Relaxed structures from a DFT study of these cases:
- an N vacancy with added 2 H near the interface of Al2O3 on GaN(0001)
- an N vacancy near the interface of Al2O3 on GaN(0001)

They can include metastable forms and reference structures, such as a clean host or a free molecule. Learned potentials proposed many of the starting structures, and made any amorphous part.

A periodic cell (Al52Ga75H6N74O79, charge -3), relaxed in r2SCAN:
286
Lattice="11.4785 0 0 -0.4415 11.47 0 -0.3313 -0.3754 23.6772" pbc="T T T"
N 7.864 5.495 0.015
N 0.796 10.087 0.01
N 8.741 2.456 0.087
N 2.528 4.002 0.061
N 10.956 4.786 0.109
N 6.965 8.552 0.134
N 6.543 0.173 0.212
N 0.337 1.688 0.163
N 4.753 6.263 0.15
N 1.689 7.061 0.23
N 3.915 9.365 0.18
N 10.047 7.836 0.269
N 9.157 10.89 0.264
Ga 5.162 1.484 0.663
Ga 2.159 2.188 0.687
Ga 7.356 3.737 0.669
Ga 4.316 4.466 0.738
Ga 2.546 10.627 0.733
Ga 8.301 0.733 0.842
Ga 10.475 3.006 0.756
Ga 1.228 5.242 0.79
Ga 9.576 6.007 0.792
Ga 6.559 6.749 0.769
Ga 3.485 7.572 0.809
Ga 0.345 8.358 0.818
Ga 5.677 9.831 0.825
Ga 10.97 11.339 0.784
Ga 8.686 9.085 0.877
N 5.186 1.45 2.647
N 2.109 2.2 2.65
N 10.494 2.973 2.7
N 7.393 3.737 2.662
N 4.31 4.495 2.692
N 1.224 5.265 2.726
N 9.603 6.024 2.734
N 6.53 6.793 2.722
N 3.439 7.566 2.74
N 0.35 8.336 2.749
N 2.541 10.626 2.691
N 10.948 11.379 2.723
N 8.285 0.697 2.765
N 8.719 9.095 2.795
N 5.652 9.861 2.755
Ga 3.434 0.941 3.334
Ga 0.349 1.703 3.348
Ga 5.639 3.222 3.334
Ga 2.553 3.974 3.339
Ga 6.505 0.192 3.37
Ga 8.72 2.49 3.371
Ga 10.929 4.752 3.366
Ga 7.836 5.505 3.369
Ga 4.762 6.275 3.356
Ga 1.672 7.049 3.378
Ga 10.054 7.808 3.385
Ga 6.956 8.572 3.414
Ga 3.871 9.362 3.366
Ga 0.794 10.12 3.388
Ga 9.175 10.888 3.397
N 6.513 0.188 5.317
N 3.428 0.94 5.29
N 0.338 1.702 5.303
N 8.726 2.476 5.326
N 5.64 3.236 5.294
N 2.549 3.974 5.287
N 10.916 4.75 5.309
N 7.841 5.529 5.323
N 4.755 6.294 5.307
N 1.658 7.042 5.32
N 10.054 7.812 5.331
N 3.87 9.359 5.313
N 0.782 10.116 5.328
N 9.174 10.883 5.342
N 6.963 8.592 5.356
Ga 4.308 4.51 5.938
Ga 1.212 5.236 5.921
Ga 3.427 7.572 5.942
Ga 11.381 -0.076 5.979
Ga 8.281 0.688 5.974
Ga 5.186 1.46 5.953
Ga 2.1 2.2 5.96
Ga 10.496 2.971 5.976
Ga 7.399 3.751 5.968
Ga 9.607 6.033 5.982
Ga 6.516 6.803 5.977
Ga 0.337 8.33 5.964
Ga 8.743 9.094 5.992
Ga 5.632 9.877 5.974
Ga 2.548 10.632 5.963
N 1.192 5.201 7.849
N -0.094 -0.085 7.926
N 8.28 0.683 7.929
N 5.177 1.48 7.901
N 2.084 2.19 7.919
N 10.495 2.964 7.937
N 7.398 3.768 7.922
N 4.296 4.537 7.887
N 9.607 6.042 7.938
N 6.51 6.833 7.927
N 3.397 7.588 7.893
N 0.347 8.332 7.909
N 8.768 9.095 7.944
N 5.629 9.898 7.921
N 2.543 10.638 7.902
Ga 1.637 6.999 8.447
Ga 5.617 3.266 8.532
Ga 2.546 3.974 8.526
Ga 4.723 6.337 8.545
Ga 6.977 8.635 8.544
Ga 6.498 0.224 8.581
Ga 3.427 0.938 8.562
Ga 0.326 1.678 8.609
Ga 8.719 2.472 8.551
Ga 10.911 4.756 8.589
Ga 7.834 5.562 8.585
Ga 10.097 7.807 8.628
Ga 3.858 9.368 8.565
Ga 0.793 10.11 8.587
Ga 9.185 10.891 8.586
H 1.346 6.576 9.99
N 6.477 0.313 10.541
N 3.427 0.953 10.515
N 8.713 2.489 10.491
N 5.607 3.319 10.472
N 2.597 3.912 10.484
N 4.637 6.432 10.467
N 7.015 8.697 10.478
N 3.902 9.454 10.486
N 0.81 10.17 10.515
N 9.2 10.908 10.538
N 0.303 1.665 10.606
N 10.877 4.756 10.574
N 7.798 5.6 10.552
N 10.214 7.796 10.582
Ga 2.099 2.171 11.13
Ga 10.447 2.954 11.147
Ga 7.382 3.778 11.063
Ga 4.318 4.637 11.081
Ga 1.253 5.118 11.123
Ga 6.429 6.923 11.086
Ga 8.839 9.104 11.1
Ga 5.653 9.966 11.084
Ga 8.275 0.701 11.189
Ga 5.117 1.585 11.193
Ga 2.556 10.654 11.168
Ga -0.081 -0.174 11.276
Ga 9.571 6.082 11.281
Ga 3.218 7.763 11.266
Ga 0.657 8.324 11.324
H 2.249 6.222 11.828
H 8.314 0.652 12.724
O 7.286 3.366 12.889
O 0.895 4.71 12.935
O 4.767 4.837 12.937
O 6.596 7.4 12.863
O 9.075 8.966 12.942
O 5.388 10.059 12.915
O 4.646 2.049 13.01
O 1.851 2.192 12.997
O 3.974 7.632 12.968
O 10.354 2.824 13.111
O -0.222 10.638 13.063
O 2.579 10.821 13.075
O 9.027 6.128 13.155
O 0.185 7.75 13.259
Al 8.154 7.67 13.672
Al 0.538 3.202 13.769
Al 5.605 3.384 13.77
Al 5.354 8.44 13.825
Al 8.696 2.878 13.905
Al 4.025 6.149 13.905
Al 0.798 6.204 13.887
Al 4.158 10.887 13.966
Al 10.593 9.146 14.058
Al 3.044 2.307 14.346
Al 1.135 11.126 14.257
O 2.405 6.151 14.72
O 8.638 1.318 14.791
Al 9.344 5.739 14.919
O 6.966 8.615 14.884
O 5.537 0.505 14.998
O 4.161 3.583 15.011
O -0.345 5.345 14.956
O 4.301 9.445 15.012
O 0.403 0.806 15.077
O 5.065 6.838 15.129
O 9.576 7.64 15.138
O 3.087 0.692 15.202
O 6.669 2.979 15.239
O 8.969 4.017 15.186
O 0.718 9.649 15.246
O 9.454 10.24 15.226
Al 10.15 0.493 15.348
O 1.465 3.057 15.307
Al 7.02 1.174 15.605
O 7.525 5.935 15.698
Al 7.974 9.632 15.95
Al 6.489 7.31 16.147
Al 7.47 4.216 16.308
Al 4.498 0.837 16.504
Al 2.419 6.477 16.468
Al 0.688 1.971 16.585
O 7.239 11.074 16.561
Al 4.339 3.956 16.725
Al -0.175 5.119 16.692
Al 4.079 9.152 16.682
O 10.378 1.433 16.816
O 2.6 8.203 16.812
Al 0.978 9.068 16.88
O 9.704 5.851 17.038
O 0.779 6.508 17.018
Al 9.59 7.626 17.032
O 7.952 8.292 17.128
O 6.152 1.432 17.22
O 3.827 2.359 17.298
O 5.924 4.5 17.387
O 3.232 5.215 17.406
O 5.337 8.063 17.376
O 10.766 8.89 17.442
O 0.023 3.557 17.479
O 3.989 10.752 17.471
O 8.524 3.804 17.783
Al 9.601 2.451 17.992
Al 7.16 0.358 18.078
O 1.517 1.355 18.075
O 1.568 9.835 18.458
O 8.524 1.182 18.722
Al 9.06 5.358 18.716
Al 3.333 2.318 18.989
O 9.7 7.262 19.064
Al 5.075 7.671 19.077
Al 10.264 9.273 19.135
Al 1.537 -0.038 19.179
Al 5.897 4.632 19.209
O 2.146 3.667 19.327
O 8.682 10.127 19.337
O 5.92 10.795 19.258
O -0.624 11 19.3
Al 0.325 3.472 19.364
O 10.727 4.969 19.423
Al 2.932 5.317 19.358
O 4.652 6.004 19.414
O 3.755 8.813 19.415
Al 4.105 10.653 19.361
O 10.59 2.19 19.479
O 1.697 6.64 19.5
O 3.403 0.596 19.589
Al 9.877 0.494 19.659
O 4.821 3.262 19.676
O 7.539 5.211 19.703
Al 1.958 8.444 19.653
Al -0.175 6.671 19.817
O 6.51 8.084 19.935
Al 7.123 9.675 19.853
O 0.142 8.505 20.083
O 1.589 -0.288 21.111
O 6.744 2.089 21.311
O 0.542 3.63 21.287
O 3.059 5.117 21.285
O 3.991 10.621 21.312
O 9.325 0.629 21.386
O 3.398 2.279 21.52
O 5.813 4.772 21.508
O 10.793 6.311 21.548
O 2.059 8.658 21.468
Al 5.248 2.934 21.559
O 8.974 3.856 21.556
O 7.246 9.755 21.621
Al 3.166 0.452 21.666
Al 7.608 5.13 21.658
O 8.026 6.918 21.713
O 4.832 7.638 21.721
O 10.021 9.262 21.703
Al 0.485 9.59 21.753
Al 8.354 2.132 21.884
Al 2.237 3.637 21.86
Al 10.617 4.516 21.917
Al 6.637 8.066 21.887
Al 4.481 5.891 21.974
Al 3.679 9.007 22.014
Al 9.634 7.524 22.123
Al 8.768 10.48 22.129
H -0.016 1.289 22.818
H 6.247 -0.235 22.868
H 1.356 6.712 22.886
N 3.097 0.507 23.625
N 5.263 2.864 23.616

A periodic cell (Al52Ga75H6N74O79, charge -2, net moment 1 μB), relaxed in r2SCAN:
286
Lattice="11.4785 0 0 -0.4415 11.47 0 -0.3313 -0.3754 23.6772" pbc="T T T"
N 7.864 5.495 0.024
N 0.797 10.088 0.018
N 8.741 2.457 0.093
N 2.529 4.003 0.068
N 10.956 4.786 0.111
N 6.966 8.552 0.14
N 6.543 0.173 0.219
N 0.338 1.688 0.168
N 4.753 6.264 0.155
N 1.689 7.062 0.234
N 3.915 9.365 0.184
N 10.047 7.835 0.271
N 9.157 10.89 0.267
Ga 5.162 1.484 0.666
Ga 2.16 2.189 0.689
Ga 7.357 3.738 0.671
Ga 4.317 4.467 0.741
Ga 2.548 10.627 0.734
Ga 8.302 0.733 0.843
Ga 10.476 3.007 0.757
Ga 1.227 5.243 0.79
Ga 9.576 6.007 0.792
Ga 6.559 6.75 0.77
Ga 3.486 7.572 0.809
Ga 0.344 8.358 0.819
Ga 5.677 9.83 0.826
Ga 10.969 11.339 0.785
Ga 8.687 9.085 0.876
N 5.187 1.451 2.652
N 2.11 2.201 2.653
N 10.495 2.974 2.702
N 7.394 3.738 2.667
N 4.31 4.496 2.696
N 1.224 5.266 2.727
N 9.603 6.024 2.736
N 6.529 6.794 2.726
N 3.438 7.567 2.742
N 2.542 10.627 2.693
N 10.949 11.381 2.724
N 8.285 0.698 2.767
N 0.35 8.336 2.751
N 8.72 9.096 2.796
N 5.652 9.861 2.757
Ga 3.433 0.942 3.334
Ga 0.35 1.705 3.348
Ga 5.639 3.224 3.334
Ga 2.553 3.975 3.339
Ga 6.506 0.193 3.368
Ga 8.721 2.491 3.37
Ga 10.929 4.754 3.366
Ga 7.837 5.507 3.369
Ga 4.762 6.277 3.357
Ga 1.671 7.05 3.377
Ga 10.054 7.808 3.384
Ga 6.956 8.573 3.413
Ga 3.871 9.362 3.365
Ga 0.795 10.121 3.387
Ga 9.175 10.889 3.395
N 6.513 0.19 5.315
N 3.427 0.943 5.29
N 0.338 1.705 5.302
N 8.726 2.478 5.325
N 5.639 3.24 5.294
N 2.548 3.977 5.287
N 10.915 4.753 5.309
N 7.84 5.532 5.322
N 4.753 6.297 5.308
N 1.657 7.044 5.319
N 10.053 7.814 5.329
N 3.869 9.36 5.312
N 0.782 10.119 5.325
N 9.173 10.886 5.34
N 6.963 8.593 5.354
Ga 4.307 4.512 5.938
Ga 1.21 5.238 5.922
Ga 3.424 7.574 5.943
Ga 11.381 -0.073 5.977
Ga 8.281 0.689 5.971
Ga 5.186 1.463 5.951
Ga 2.099 2.203 5.961
Ga 10.496 2.974 5.976
Ga 7.398 3.753 5.966
Ga 9.607 6.036 5.981
Ga 6.515 6.805 5.976
Ga 0.337 8.333 5.96
Ga 8.743 9.096 5.99
Ga 5.632 9.879 5.971
Ga 2.548 10.635 5.961
N 1.191 5.204 7.849
N -0.094 -0.081 7.922
N 8.28 0.685 7.924
N 5.177 1.482 7.897
N 2.085 2.195 7.918
N 10.496 2.967 7.935
N 7.399 3.77 7.918
N 4.294 4.539 7.885
N 9.607 6.044 7.935
N 6.507 6.835 7.924
N 3.391 7.591 7.891
N 0.347 8.337 7.901
N 8.769 9.096 7.94
N 5.631 9.9 7.915
N 2.543 10.642 7.897
Ga 1.63 7.004 8.448
Ga 8.719 2.474 8.549
Ga 5.617 3.269 8.529
Ga 2.545 3.979 8.53
Ga 4.718 6.34 8.545
Ga 6.977 8.637 8.541
Ga 6.498 0.226 8.578
Ga 3.427 0.941 8.56
Ga 0.326 1.681 8.609
Ga 10.909 4.759 8.59
Ga 7.832 5.565 8.582
Ga 10.1 7.81 8.625
Ga 3.858 9.373 8.561
Ga 0.794 10.114 8.582
Ga 9.185 10.893 8.583
H 1.338 6.582 9.98
N 6.48 0.316 10.534
N 3.429 0.959 10.509
N 8.711 2.491 10.486
N 5.608 3.323 10.466
N 2.594 3.922 10.489
N 7.794 5.604 10.545
N 4.626 6.435 10.467
N 7.017 8.698 10.473
N 3.91 9.465 10.478
N 0.814 10.173 10.508
N 9.201 10.91 10.532
N 0.305 1.67 10.602
N 10.869 4.756 10.573
N 10.223 7.799 10.576
Ga 2.103 2.172 11.132
Ga 10.443 2.952 11.149
Ga 7.382 3.781 11.06
Ga 4.321 4.637 11.081
Ga 1.236 5.105 11.138
Ga 6.424 6.926 11.085
Ga 8.842 9.106 11.097
Ga 5.659 9.971 11.084
Ga 8.276 0.704 11.188
Ga 5.12 1.588 11.19
Ga 2.561 10.66 11.164
Ga -0.08 -0.172 11.272
Ga 9.567 6.088 11.279
Ga 3.224 7.784 11.263
Ga 0.663 8.336 11.33
H 2.126 6.276 11.844
H 8.309 0.649 12.722
O 7.288 3.371 12.882
O 0.895 4.666 12.946
O 4.763 4.835 12.932
O 6.595 7.4 12.858
O 9.076 8.963 12.936
O 5.383 10.055 12.912
O 4.654 2.047 13.001
O 1.857 2.162 12.998
O 3.97 7.621 12.963
O 10.348 2.808 13.104
O 9.028 6.13 13.144
O -0.219 10.631 13.05
O 2.581 10.818 13.067
O 0.193 7.741 13.232
Al 8.152 7.672 13.671
Al 0.536 3.155 13.773
Al 5.608 3.382 13.767
Al 5.351 8.434 13.826
Al 8.69 2.876 13.908
Al 4.027 6.144 13.911
Al 0.807 6.186 13.869
Al 4.156 10.884 13.967
Al 10.593 9.142 14.056
Al 1.135 11.13 14.247
Al 3.046 2.303 14.353
O 2.405 6.144 14.72
O 8.64 1.314 14.79
Al 9.348 5.741 14.91
O 6.967 8.615 14.88
O 5.538 0.504 14.995
O 4.167 3.58 15.007
O -0.343 5.364 14.953
O 4.297 9.441 15.01
O 0.395 0.818 15.055
O 5.07 6.84 15.124
O 9.581 7.642 15.129
O 3.088 0.683 15.198
O 6.68 2.978 15.231
O 8.981 4.017 15.182
O 0.715 9.653 15.238
O 9.455 10.237 15.22
Al 10.148 0.49 15.349
O 1.471 3.05 15.31
Al 7.022 1.17 15.605
O 7.53 5.935 15.685
Al 7.975 9.632 15.948
Al 6.494 7.309 16.145
Al 7.478 4.217 16.304
Al 4.503 0.831 16.503
Al 2.411 6.47 16.471
Al 0.688 1.969 16.589
O 7.243 11.073 16.562
Al 4.343 3.955 16.722
Al -0.18 5.112 16.686
Al 4.076 9.146 16.68
O 10.385 1.417 16.823
O 2.593 8.2 16.809
Al 0.981 9.081 16.878
O 9.702 5.85 17.039
O 0.781 6.486 17.041
Al 9.595 7.624 17.028
O 7.956 8.289 17.124
O 6.154 1.43 17.218
O 3.829 2.356 17.291
O 5.929 4.5 17.381
O 3.239 5.213 17.408
O 5.336 8.058 17.375
O 10.772 8.888 17.439
O 0.012 3.55 17.48
O 3.989 10.748 17.472
O 8.527 3.801 17.782
Al 9.608 2.449 17.992
Al 7.163 0.359 18.079
O 1.526 1.358 18.079
O 1.571 9.837 18.462
O 8.526 1.182 18.726
Al 9.061 5.354 18.717
Al 3.324 2.314 18.976
O 9.704 7.261 19.066
Al 5.076 7.669 19.077
Al 10.266 9.271 19.132
Al 1.538 -0.038 19.184
Al 5.898 4.628 19.201
O 2.145 3.666 19.331
O 8.685 10.124 19.349
O 5.921 10.796 19.26
O -0.622 10.999 19.303
Al 0.324 3.47 19.368
O 10.723 4.963 19.437
Al 2.934 5.315 19.359
O 4.655 6.001 19.422
O 3.756 8.812 19.424
Al 4.106 10.652 19.361
O 10.592 2.187 19.484
O 1.701 6.639 19.511
O 3.404 0.597 19.597
Al 9.878 0.492 19.662
O 4.818 3.261 19.675
O 7.537 5.205 19.706
Al 1.959 8.443 19.656
Al -0.172 6.669 19.816
O 6.508 8.084 19.94
Al 7.122 9.675 19.856
O 0.142 8.507 20.087
O 1.589 -0.284 21.12
O 6.74 2.084 21.324
O 0.544 3.624 21.296
O 3.06 5.115 21.293
O 3.993 10.622 21.32
O 9.327 0.629 21.393
O 3.403 2.279 21.536
O 5.812 4.768 21.522
O 2.057 8.659 21.475
Al 5.245 2.935 21.557
O 8.971 3.855 21.564
O 10.797 6.312 21.554
O 7.245 9.754 21.627
Al 3.169 0.452 21.667
Al 7.607 5.128 21.656
O 8.026 6.915 21.719
O 4.834 7.638 21.731
O 10.025 9.261 21.715
Al 0.485 9.59 21.753
Al 8.353 2.13 21.886
Al 2.239 3.636 21.863
Al 10.617 4.516 21.911
Al 6.638 8.065 21.887
Al 4.482 5.89 21.974
Al 3.679 9.006 22.013
Al 9.635 7.523 22.123
Al 8.768 10.478 22.129
H -0.016 1.291 22.824
H 6.246 -0.234 22.875
H 1.355 6.714 22.891
N 3.097 0.508 23.634
N 5.263 2.864 23.629

A periodic cell (Al52Ga75H6N74O79, charge -1), relaxed in r2SCAN:
286
Lattice="11.4785 0 0 -0.4415 11.47 0 -0.3313 -0.3754 23.6772" pbc="T T T"
N 7.861 5.494 0.031
N 0.792 10.089 0.028
N 8.74 2.457 0.105
N 2.525 4.005 0.069
N 10.952 4.784 0.112
N 6.965 8.555 0.143
N 6.539 0.177 0.223
N 0.335 1.688 0.182
N 4.75 6.264 0.161
N 1.684 7.063 0.241
N 3.907 9.367 0.182
N 10.043 7.833 0.287
N 9.153 10.89 0.278
Ga 5.157 1.485 0.671
Ga 2.157 2.195 0.696
Ga 7.353 3.737 0.673
Ga 4.311 4.466 0.741
Ga 2.543 10.629 0.735
Ga 8.3 0.733 0.848
Ga 10.474 3.009 0.764
Ga 1.223 5.242 0.79
Ga 9.576 6.002 0.796
Ga 6.558 6.75 0.764
Ga 3.483 7.574 0.807
Ga 0.341 8.358 0.825
Ga 5.673 9.832 0.817
Ga 10.965 11.338 0.793
Ga 8.684 9.085 0.882
N 5.181 1.447 2.658
N 2.107 2.205 2.663
N 10.498 2.973 2.713
N 7.391 3.732 2.67
N 4.304 4.489 2.697
N 1.224 5.265 2.729
N 9.608 6.017 2.742
N 6.535 6.791 2.717
N 3.439 7.568 2.741
N 5.654 9.863 2.748
N 2.534 10.631 2.693
N 10.95 11.378 2.732
N 8.286 0.696 2.772
N 0.35 8.335 2.755
N 8.722 9.095 2.801
Ga 3.426 0.943 3.343
Ga 5.634 3.22 3.336
Ga 4.767 6.271 3.337
Ga 3.871 9.372 3.348
Ga 6.505 0.193 3.366
Ga 0.351 1.7 3.359
Ga 8.722 2.489 3.372
Ga 2.547 3.979 3.352
Ga 10.936 4.751 3.378
Ga 7.837 5.501 3.361
Ga 1.671 7.047 3.376
Ga 10.055 7.804 3.385
Ga 6.955 8.572 3.402
Ga 0.793 10.116 3.396
Ga 9.177 10.888 3.399
N 6.513 0.196 5.31
N 3.413 0.946 5.299
N 0.342 1.694 5.314
N 8.729 2.474 5.323
N 5.63 3.232 5.294
N 2.536 3.986 5.303
N 10.93 4.748 5.323
N 7.841 5.517 5.309
N 4.77 6.283 5.276
N 1.666 7.046 5.315
N 10.056 7.806 5.329
N 6.963 8.591 5.339
N 3.871 9.387 5.284
N 0.779 10.106 5.334
N 9.179 10.884 5.342
Ga 4.303 4.513 5.934
Ga 3.458 7.585 5.88
Ga 11.387 -0.086 5.998
Ga 8.283 0.684 5.969
Ga 5.175 1.455 5.954
Ga 2.096 2.212 5.984
Ga 10.499 2.963 5.979
Ga 7.393 3.741 5.962
Ga 1.214 5.26 5.961
Ga 9.603 6.023 5.97
Ga 6.525 6.799 5.954
Ga 0.34 8.319 5.974
Ga 8.743 9.091 5.979
Ga 5.636 9.882 5.954
Ga 2.538 10.634 5.971
N 3.484 7.616 7.781
N -0.078 -0.11 7.947
N 8.284 0.67 7.916
N 5.153 1.466 7.898
N 2.079 2.223 7.942
N 10.499 2.943 7.929
N 7.386 3.741 7.909
N 4.286 4.541 7.878
N 1.188 5.264 7.913
N 9.588 6.015 7.911
N 6.535 6.824 7.895
N 0.343 8.293 7.922
N 8.766 9.087 7.922
N 5.645 9.907 7.892
N 2.52 10.636 7.914
Ga 8.718 2.454 8.549
Ga 5.596 3.253 8.521
Ga 4.75 6.341 8.498
Ga 1.732 7.055 8.452
Ga 6.976 8.628 8.524
Ga 3.874 9.381 8.517
Ga 6.496 0.227 8.567
Ga 3.397 0.941 8.59
Ga 0.33 1.661 8.627
Ga 2.531 4.019 8.571
Ga 10.881 4.74 8.586
Ga 7.822 5.532 8.567
Ga 10.062 7.775 8.607
Ga 0.784 10.052 8.629
Ga 9.187 10.875 8.586
H 2.322 7.181 9.921
N 4.751 6.386 10.428
N 3.911 9.491 10.446
N 6.462 0.313 10.517
N 3.337 0.959 10.542
N 8.684 2.439 10.481
N 5.553 3.288 10.45
N 2.485 4.108 10.524
N 10.743 4.661 10.539
N 7.75 5.526 10.524
N 9.992 7.732 10.547
N 6.972 8.69 10.454
N 9.203 10.884 10.531
N 0.313 1.603 10.612
N 0.79 9.899 10.574
Ga 7.338 3.714 11.049
Ga 1.001 5.432 11.027
Ga 10.43 2.878 11.146
Ga 4.295 4.624 11.077
Ga 6.495 6.893 11.096
Ga 8.765 9.106 11.109
Ga 5.656 9.982 11.062
Ga 8.264 0.672 11.186
Ga 5.071 1.555 11.189
Ga 2.06 2.287 11.167
Ga 3.554 7.749 11.154
Ga 2.498 10.601 11.197
Ga 9.479 5.986 11.264
Ga 0.364 7.94 11.316
Ga -0.494 11.201 11.281
H 2.073 7.896 11.777
H 8.308 0.603 12.719
O 7.293 3.347 12.878
O 4.785 4.813 12.914
O 1.06 4.974 12.861
O 6.685 7.396 12.857
O 4.1 7.547 12.927
O 9.102 8.995 12.945
O 5.41 10.027 12.891
O 4.678 2.012 12.982
O 1.811 2.401 13.017
O 10.378 2.957 13.095
O -0.215 10.727 13.1
O 2.591 10.828 13.09
O 9.059 6.101 13.151
O 0.137 7.83 13.318
Al 8.23 7.671 13.69
Al 5.598 3.347 13.753
Al 0.517 3.528 13.785
Al 5.417 8.411 13.826
Al 8.716 2.889 13.889
Al 4.087 6.109 13.931
Al 4.195 10.863 13.935
Al 0.822 6.335 13.956
Al 10.614 9.235 14.062
Al 1.164 11.166 14.307
Al 2.929 2.389 14.418
O 2.457 6.223 14.723
O 8.652 1.318 14.764
O -0.3 5.211 14.873
Al 9.346 5.705 14.931
O 6.999 8.612 14.89
O 5.532 0.484 14.993
O 4.136 3.623 14.998
O 4.32 9.418 14.987
O 5.115 6.822 15.143
O 9.584 7.592 15.14
O 0.43 0.8 15.169
O 3.054 0.757 15.214
O 6.645 2.973 15.233
O 8.959 3.995 15.197
O 9.474 10.248 15.246
O 1.417 3.134 15.332
O 0.746 9.669 15.258
Al 10.165 0.513 15.367
Al 7.022 1.169 15.586
O 7.549 5.924 15.732
Al 7.991 9.637 15.964
Al 6.526 7.312 16.167
Al 7.454 4.203 16.31
Al 4.492 0.849 16.485
Al 2.462 6.51 16.47
Al 0.671 1.996 16.61
O 7.249 11.082 16.559
Al 4.336 3.969 16.722
Al -0.122 5.09 16.652
Al 4.104 9.166 16.667
O 10.351 1.474 16.83
O 2.625 8.225 16.847
O 0.781 6.54 16.866
Al 0.993 9.075 16.885
O 9.763 5.817 17.014
Al 9.614 7.598 17.028
O 7.98 8.29 17.134
O 6.148 1.434 17.204
O 3.821 2.373 17.285
O 5.915 4.502 17.39
O 3.223 5.223 17.415
O 5.353 8.076 17.382
O 10.78 8.876 17.441
O 0.055 3.579 17.515
O 3.982 10.763 17.462
O 8.507 3.809 17.793
Al 9.554 2.444 18.025
Al 7.141 0.357 18.072
O 1.522 1.398 18.122
O 1.562 9.845 18.477
Al 9.066 5.35 18.712
O 8.497 1.169 18.75
Al 3.298 2.315 18.966
O 9.698 7.228 19.042
Al 5.071 7.677 19.08
Al 10.271 9.29 19.116
Al 1.534 -0.027 19.197
Al 5.889 4.629 19.206
O 5.909 10.789 19.255
O -0.628 11.014 19.296
Al 0.318 3.462 19.379
O 2.144 3.676 19.364
Al 2.922 5.325 19.364
O 4.644 6.009 19.428
O 3.748 8.813 19.442
O 8.687 10.119 19.368
Al 4.092 10.654 19.358
O 10.564 2.193 19.494
O 10.708 4.952 19.481
O 1.665 6.643 19.462
O 3.397 0.601 19.605
Al 9.866 0.492 19.676
O 4.81 3.26 19.682
O 7.532 5.206 19.712
Al 1.943 8.447 19.654
Al -0.196 6.668 19.834
O 6.503 8.086 19.949
Al 7.116 9.678 19.861
O 0.118 8.508 20.093
O 1.578 -0.282 21.133
O 6.732 2.078 21.341
O 0.535 3.606 21.312
O 3.038 5.141 21.302
O 3.981 10.625 21.328
O 9.326 0.63 21.409
O 5.803 4.768 21.53
O 2.041 8.649 21.476
O 3.403 2.282 21.554
Al 5.238 2.932 21.553
O 8.96 3.852 21.576
O 10.793 6.32 21.573
O 7.237 9.759 21.633
Al 3.163 0.456 21.672
Al 7.6 5.128 21.651
O 8.022 6.916 21.728
O 4.829 7.64 21.742
O 10.021 9.262 21.742
Al 0.474 9.59 21.76
Al 8.347 2.13 21.896
Al 2.235 3.64 21.857
Al 10.608 4.514 21.902
Al 6.633 8.067 21.888
Al 4.475 5.894 21.976
Al 3.667 9.005 22.006
Al 9.628 7.525 22.14
Al 8.761 10.477 22.138
H -0.018 1.293 22.838
H 6.243 -0.223 22.879
H 1.348 6.715 22.898
N 3.091 0.512 23.645
N 5.26 2.863 23.642
